Simulation summary

r2SCAN meta-GGA gives 33R-SiC a theoretical electronic band gap of 2.36 eV. Measurements on it find a band gap of 3.0 eV (33R).

OFR2 predicts that Cr6AgSe8 [R-3] has a theoretical electronic band gap of 0.00 eV.